DFT results

triclinic C12H13F3N2O5 (P1) was studied in r2SCAN+rVV10, where its electron mass (along a) equals 1.3 m_e and its electron mass (at 12° from the normal to the ac plane) equals 14 m_e.
tetragonal KN3 (I4/mcm) was studied in r²SCAN, where its electron mass (in the ab plane) equals 1.0 m_e and its electron mass (along c) equals 2.2 m_e.
orthorhombic Al4VO7 (Cmcm) was studied in r2SCAN+U, where its electron mass (along b) equals 0.43 m_e, its electron mass (along a) equals 0.49 m_e and its electron mass (along c) equals 0.52 m_e.
monoclinic La2AgS4 (P21/c) was studied in r²SCAN, where its electron mass (at 22° from a) equals 0.78 m_e, its electron mass (along b) equals 2.9 m_e and its electron mass (at 6° from [101]) equals 3.6 m_e.
Within r2SCAN+U, rhombohedral Co2FeGeO6 (R3) is found to have an electron mass (in the ab plane) of 11 m_e.
Within r²SCAN, trigonal ErYCu2O4 (P-3m1) is found to have an electron mass (in the ab plane) of 0.82 m_e and an electron mass (along c) of 0.81 m_e.
monoclinic ordered Na0.5Li1.5ThSe3 (C2/m) was studied in r²SCAN, where its electron mass (along c) equals 0.53 m_e, its electron mass (along b) equals 0.61 m_e and its electron mass (normal to the bc plane) equals 15 m_e.
Within r2SCAN+rVV10, trigonal NaCaYCl6 (P-31c) is found to have an electron mass (in the ab plane) of 1.4 m_e and an electron mass (along c) of 4.2 m_e.
monoclinic Ca2ZnAsN (P21/m) was studied in r²SCAN, where its electron mass (along b) equals 0.71 m_e, its electron mass (at 20° from the normal to the bc plane) equals 0.92 m_e and its electron mass (at 20° from c) equals 1.3 m_e.
Within r2SCAN+rVV10, monoclinic ZrTe2Br2 (C2/m) is found to have an electron mass (along [10−1]) of 0.12 m_e, an electron mass (at 4° from [101]) of 2.3 m_e and an electron mass (along b) of 2.7 m_e.
Within r2SCAN+rVV10, monoclinic C7H4ClFO (P21/c) is found to have an electron mass (along a) of 3.6 m_e, an electron mass (along b) of 14 m_e and an electron mass (normal to the ab plane) of 38 m_e.
Within r²SCAN, rhombohedral Sr2LuSbO6 (R-3) is found to have an electron mass (in the ab plane) of 0.42 m_e and an electron mass (along c) of 0.39 m_e.
trigonal Cs2MgNiCl6 (P-3m1) was studied in r2SCAN+U+rVV10, where its electron mass (in the ab plane) equals 11 m_e.
triclinic GaS2 (P-1) was studied in r2SCAN+rVV10, where its electron mass (along a) equals 0.21 m_e, its electron mass (at 36° from b) equals 0.65 m_e and its electron mass (at 36° from the normal to the ab plane) equals 1.9 m_e.
Within r²SCAN, rhombohedral CuZrNS (R-3m) is found to have an electron mass (in the ab plane) of 0.56 m_e and an electron mass (along c) of 9.2 m_e.
Within r2SCAN+rVV10, tetragonal Rb2PtBr2Cl4 (I4/mmm) is found to have an electron mass (in the ab plane) of 0.75 m_e and an electron mass (along c) of 0.45 m_e.
rhombohedral Ba3LaBiS6 (R-3c) was studied in r2SCAN+rVV10, where its electron mass (in the ab plane) equals 1.5 m_e and its electron mass (along c) equals 1.4 m_e.
hexagonal KSi2O3N (P6322) was studied in r²SCAN, where its electron mass (in the ab plane) equals 0.46 m_e and its electron mass (along c) equals 0.54 m_e.
Within r²SCAN, Rb4ZnH6 (Cm) is found to have an electron mass (along b) of 1.1 m_e, an electron mass (at 11° from the normal to the bc plane) of 1.3 m_e and an electron mass (at 11° from c) of 2.2 m_e.
Within r²SCAN, tetragonal BaPbF4 (P4/mmm) is found to have an electron mass (in the ab plane) of 0.53 m_e and an electron mass (along c) of 0.55 m_e.
Within r2SCAN+U, Fe2TiV3(PO4)6 (P1) is found to have an electron mass (at 4° from c) of 28 m_e.
triclinic C22H36N4O12 (P-1) was studied in r2SCAN+rVV10, where its electron mass (along a) equals 2.9 m_e and its electron mass (along c) equals 43 m_e.
monoclinic Sr5NpN5 (C2) was studied in r²SCAN, where its electron mass (along b) equals 0.64 m_e, its electron mass (at 10° from [10−1]) equals 3.1 m_e and its electron mass (at 17° from [101]) equals 14 m_e.
CsHS2O6F2 (C2/c) was studied in r²SCAN, where its electron mass (along b) equals 0.56 m_e, its electron mass (along c) equals 0.58 m_e and its electron mass (normal to the bc plane) equals 0.60 m_e.